DFT results

## unimolecular decomposition of ReO(OH)(g) to Re(OH)(g) and O(g)
B2GP-PLYP-D3(BJ)//ωB97X-D3(BJ) results
remark: not checked against measurements
bond dissociation energy at 0 K: 6.87 eV

## the gas-phase dissociation CF3I → CF2I + F
PBE0-D3(BJ)//ωB97X-D3(BJ) results
remark: not checked against measurements
bond dissociation energy at 0 K: 4.98 eV

## gas-phase dissociation SnMe(vinyl) → SnMe + C2H3
r2SCAN-D4//ωB97X-D3(BJ) results
remark: not checked against measurements
bond dissociation energy at 0 K: 2.57 eV

## the gas-phase dissociation IF → I + F
B2GP-PLYP-D3(BJ)//ωB97X-D3(BJ) results
remark: not checked against measurements
bond dissociation energy at 0 K: 2.59 eV

## gas-phase dissociation NHtBu → tBu + NH, parent molecule: tert-butylaminyl radical
ωB97M-V//ωB97X-D3(BJ) results
remark: not checked against measurements
bond dissociation energy at 0 K: 3.30 eV

## loss of NH2 from TaCl4(NH2) to give TaCl4 in the gas phase
B2GP-PLYP-D3(BJ)//ωB97X-D3(BJ) results
remark: not checked against measurements
bond dissociation energy at 0 K: 3.73 eV

## gas-phase dissociation BH3(NMe3) → BH3 + NMe3
ωB97M-V//ωB97X-D3(BJ) results
remark: not checked against measurements
bond dissociation energy at 0 K: 1.52 eV

## gas-phase dissociation Ru(acac)(CO) → Ru(acac) + CO, acac: acetylacetonato
B2GP-PLYP-D3(BJ)//ωB97X-D3(BJ) results
remark: not checked against measurements; a ground state's spin is unsure
bond dissociation energy at 0 K: 2.69 eV

## gas-phase dissociation MoCl5(OMe2) → MoCl4(OMe2) + Cl
PBE0-D3(BJ)//ωB97X-D3(BJ) results
remark: not checked against measurements
bond dissociation energy at 0 K: 1.79 eV

## the gas-phase dissociation CaBr → Ca + Br
B2GP-PLYP-D3(BJ)//ωB97X-D3(BJ) results
remark: not checked against measurements
bond dissociation energy at 0 K: 3.55 eV

## gas-phase dissociation MoCp2H → MoCp2 + H
B2GP-PLYP-D3(BJ)//ωB97X-D3(BJ) results
remark: not checked against measurements
bond dissociation energy at 0 K: 2.72 eV

## loss of CO from IrH(CO)3 to give IrH(CO)2 in the gas phase
ωB97M-V//ωB97X-D3(BJ) results
remark: not checked against measurements
bond dissociation energy at 0 K: 1.95 eV